Crystal & Symmetry & Theory & Average Bader charge of Mn [e] & Average Bader charge of Ni [e] & Average Bader charge of Pt [e] \\
\hline
MnNi4Pt5 & Pmmm & r2SCAN & 1.01 & 0.42 & -0.54 \\